Calculated properties

1. quartz (SiO2) [P3221, #154], substitutional germanium on the silicon site, charge -1, spin 1/2, about C1 symmetry, nucleus: O with 2 Si at 1.61 Å, 3.43 Å from the atom with the most spin: DD-PBE0 on HSE06 geometries (remark: a lower, rearranged state exists) isotropic ¹⁷O HFCC -9.50 MHz, axial component of the ¹⁷O hyperfine tensor, (A∥ − A_iso)/2 -0.99 MHz, nuclear quadrupole coupling constant of ¹⁷O -5.58 MHz, Voronoi atomic spin population ρ 0.021 electrons
2. monoclinic HfO2 [P21/c], Ru on Hf's site, charge -1, spin 1/2, about C1 symmetry, nucleus: O with 3 Hf at 2.12 to 2.24 Å and 1 Ru at 2.18 Å, 2.18 Å from the atom with the most spin: PBEsol on HSE06 geometries isotropic ¹⁷O HFCC -9.77 MHz, axial component of the ¹⁷O hyperfine tensor, (A∥ − A_iso)/2 -4.04 MHz, nuclear quadrupole coupling constant of ¹⁷O -2.36 MHz, Voronoi atomic spin population ρ 0.023 electrons
3. monoclinic ZrO2, interstitial carbon atom, charge -1, spin 1/2, about C1 symmetry, nucleus: O with 3 Zr at 2.04 to 2.16 Å, 2.67 Å from the atom with the most spin: r²SCAN on HSE06 geometries (remark: this charge is never the stable one; in a test radical the isotropic part was over 25% off the all-electron value) isotropic ¹⁷O HFCC -13.9 MHz, axial component of the ¹⁷O hyperfine tensor, (A∥ − A_iso)/2 -5.40 MHz
4. alpha-Al2O3 [R-3c, #167], substitutional copper on the aluminum site, charge 0, spin 1, about C3 symmetry, nucleus: O with 3 Al at 1.84 to 1.95 Å and 1 Cu at 1.93 Å, 1.93 Å from the atom with the most spin, mean of 3 alike: HSE06 hybrid DFT isotropic ¹⁷O HFCC -27.2 MHz, axial component of the ¹⁷O hyperfine tensor, (A∥ − A_iso)/2 -13.0 MHz, nuclear quadrupole coupling constant of ¹⁷O -3.59 MHz, asymmetry parameter η 0.87, Voronoi atomic spin population ρ 0.139 electrons, s contribution to the site's PAW-sphere spin magnetisation 0.007 electrons
5. InGaZnO4 [P2/m, #10], complex of an interstitial fluorine atom and substitutional fluorine on the oxygen site, Ga and Zn ordered in rows, charge +2, spin 1, on the O site with 2 Ga and 2 Zn at a mean 1.99 Å, about C1 symmetry, nucleus: O with 1 Ga at 1.94 Å and 2 Zn at 2.05 Å, with the most spin: PBEsol on HSE06 geometries (remark: the defect's images may have set the spin's place) isotropic ¹⁷O HFCC -11.0 MHz, axial component of the ¹⁷O hyperfine tensor, (A∥ − A_iso)/2 -34.4 MHz, nuclear quadrupole coupling constant of ¹⁷O -5.38 MHz, Voronoi atomic spin population ρ 0.452 electrons
6. wurtzite ZnO [P63mc], Al on Zn's site next to a vacancy of Zn, charge 0, spin 1/2, about C1 symmetry, nucleus: O with 4 Zn at 1.96 to 1.99 Å, 3.0 Å from the atom with the most spin: DD-PBE0 on HSE06 geometries isotropic ¹⁷O HFCC -4.14 MHz, axial component of the ¹⁷O hyperfine tensor, (A∥ − A_iso)/2 -6.06 MHz, nuclear quadrupole coupling constant of ¹⁷O -0.60 MHz, Voronoi atomic spin population ρ 0.033 electrons
7. ordered Hf0.5Zr0.5O2 [Pc, #7], substitutional nitrogen on the oxygen site, polar orthorhombic phase, Hf and Zr in alternate (001) planes, charge +2, spin 1/2, on the O site with 2 Hf and 1 Zr at a mean 2.11 Å, about C1 symmetry, nucleus: O with 1 N at 1.38 Å, 2 Hf at 2.21 to 2.29 Å and 1 Zr at 2.45 Å, 1.38 Å from the atom with the most spin: r²SCAN on HSE06 geometries (remark: in a test radical the isotropic part was over 25% off the all-electron value) isotropic ¹⁷O HFCC -24.0 MHz, axial component of the ¹⁷O hyperfine tensor, (A∥ − A_iso)/2 -24.5 MHz
8. beta-Ga2O3, substitutional manganese on the gallium site, charge 0, spin 2, on the Ga site with 6 O at a mean 2.00 Å, about C1 symmetry, nucleus: O with 2 Ga at 1.81 to 1.90 Å and 1 Mn at 2.07 Å, 2.07 Å from the atom with the most spin: DD-PBE0 on HSE06 geometries isotropic ¹⁷O HFCC -16.0 MHz, axial component of the ¹⁷O hyperfine tensor, (A∥ − A_iso)/2 -2.41 MHz, Voronoi atomic spin population ρ 0.084 electrons
9. Si2N2O [Cmc21, #36], complex of an interstitial hydrogen atom and oxygen on the nitrogen site, charge -1, spin 1/2, about C1 symmetry, nucleus: O with 2 Si at 1.63 Å, part of the defect, 3.88 Å from the atom with the most spin: PBEsol on HSE06 geometries (remark: this charge is never the stable one) isotropic ¹⁷O HFCC -4.42 MHz, axial component of the ¹⁷O hyperfine tensor, (A∥ − A_iso)/2 -0.38 MHz, nuclear quadrupole coupling constant of ¹⁷O -4.97 MHz, Voronoi atomic spin population ρ 0.003 electrons